monoclinic As2Se3 (P21/c), interstitial Al | DD-RSH-CAM (remark: this charge state isn't settled) | nearest-neighbour Al–Se distance, charge state +3: 2.50 Å | nearest-neighbour Al–Se distance, charge state +1: 2.35 Å